Compound & Space group & Case & Method & Remark & Result & lab value \\
\hline
NbRu$_{5}$ & P-62m & - & MS0 & - & N(E) within ~0.2 eV of E$_{F}$ 0.974 states/eV per atom & - \\
L12 MnPt3 & Pm-3m & +2% biaxial strain in the (111) plane, other dimensions held & LDA (VWN) & - & N(E) within ~0.2 eV of E$_{F}$ 0.889 states/eV per atom; mean magnitude of the group velocity on the Fermi surface 3.772 10⁵ m/s; spin polarization ratio near the Fermi energy 25.25 %; largest atomic spin magnetic moment 3.773 μ_B & unstrained MnPt3 (Pm-3m): ordered moment = 3.72 μB (for Mn, Mn site, incompletely ordered alloy, polarized neutron diffraction) \\
MoPt2-type Pt$_{2}$W & - & uniaxially strained by -2.25% along [100] & BLYP & - & N(E) within ~0.2 eV of E$_{F}$ 0.616 states/eV per atom; mean magnitude of the group velocity on the Fermi surface 5.236 10⁵ m/s; uniaxial tensile stress (negative in compression) -7.397 GPa & - \\
Sr2CuN2 & I4/mmm & - & GGA-PBEsol & - & N(E) within ~0.2 eV of E$_{F}$ 0.738 states/eV per atom; Hill-averaged shear modulus G$_{H}$ 37.27 GPa; E$_{VRH}$ 96.22 GPa; elastic stiffness constant C$_{11}$ 123.0 GPa; elastic stiffness constant C$_{12}$ 51.52 GPa; elastic stiffness constant C$_{13}$ 41.44 GPa & - \\
Co$_{2}$MoTa & Cmmm & - & r2SCAN-L & - & N(E) within ~0.2 eV of E$_{F}$ 0.954 states/eV per atom; mean magnitude of the group velocity on the Fermi surface 3.864 10⁵ m/s & - \\
MoAg2 & R-3m & - & HSE06 hybrid DFT & - & N(E) within ~0.2 eV of E$_{F}$ 0.550 states/eV per atom; mean magnitude of the group velocity on the Fermi surface 7.558 10⁵ m/s & - \\
CrNNb & P4/nmm & - & HSE06 hybrid DFT & - & N(E) within ~0.2 eV of E$_{F}$ 0.300 states/eV per atom & - \\
CoCu$_{4}$Ta & F-43m & constrained to the TaIrCu$_{4}$ lattice & DFT-LDA & - & N(E) within ~0.2 eV of E$_{F}$ 0.411 states/eV per atom; largest atomic spin magnetic moment 0.000 μ_B & - \\
AlCr$_{2}$Mn$_{3}$ & P4/mmm & biaxially strained by -1.5% in the (001) plane & MS-B86bl & - & N(E) within ~0.2 eV of E$_{F}$ 0.473 states/eV per atom; total energy per atom referenced to zero strain 9.536 meV per atom; mean in-plane stress (negative in compression) -8.574 GPa & - \\
NbW$_{2}$ & C2/m & - & TPSS & - & N(E) within ~0.2 eV of E$_{F}$ 0.457 states/eV per atom & - \\
Ag$_{4}$Co & I4/m & - & r2SCAN meta-GGA & - & N(E) within ~0.2 eV of E$_{F}$ 0.365 states/eV per atom; spin polarization ratio near the Fermi energy -34.14 %; largest atomic spin magnetic moment 2.115 μ_B & - \\
AlCuGaNi & P4mm & constrained to the PdNiGaAl lattice & GGA-PBEsol & - & N(E) within ~0.2 eV of E$_{F}$ 0.253 states/eV per atom; mean magnitude of the group velocity on the Fermi surface 8.234 10⁵ m/s; unscreened plasma energy averaged over polarisation directions 6.555 eV; Drude plasma frequency for light polarized in the basal plane 6.865 eV; c-axis unscreened plasma energy 5.884 eV; directionally averaged resistivity–mean free path product 10.82 10⁻¹⁶ Ω m² & - \\
CuGaMn & P6$_{3}$/mmc & - & rev-vdW-DF2+SOC & - & N(E) within ~0.2 eV of E$_{F}$ 0.582 states/eV per atom; largest atomic spin magnetic moment 2.805 μ_B; max. abs. orbital moment on a single atom 0.007 μ_B & - \\
MoCrN & P4/nmm & on the lattice of NbCrN & r2SCAN meta-GGA & - & N(E) within ~0.2 eV of E$_{F}$ 0.470 states/eV per atom & - \\
PtS$_{3}$Sn$_{2}$Te$_{3}$ & P3m1 & - & rVV10 & - & N(E) within ~0.2 eV of E$_{F}$ 0.419 states/eV per atom; Hill-averaged shear modulus G$_{H}$ 13.11 GPa; E$_{VRH}$ 35.09 GPa; elastic stiffness constant C$_{11}$ 76.50 GPa; elastic stiffness constant C$_{12}$ 33.02 GPa; elastic stiffness constant C$_{13}$ 28.81 GPa & - \\
L12 Pd$_{3}$V & - & biaxially strained by +2.4% in the (111) plane & WC & not the ground state & N(E) within ~0.2 eV of E$_{F}$ 1.246 states/eV per atom; mean magnitude of the group velocity on the Fermi surface 2.107 10⁵ m/s; spin polarization ratio near the Fermi energy 87.08 %; largest atomic spin magnetic moment 1.393 μ_B & - \\